First-principles data

compound, symmetry, theory, G_VRH [GPa], Hill Young's modulus EH [GPa], elastic constant C11 [GPa], elastic constant C12 [GPa], elastic constant C13 [GPa], elastic constant C33 [GPa]
PdAgSn4, P4/mmm, PET-MAD-S 1.6 (machine-learned potential), 11.42, 32.38, 83.81, 65.35, 50.90, 86.39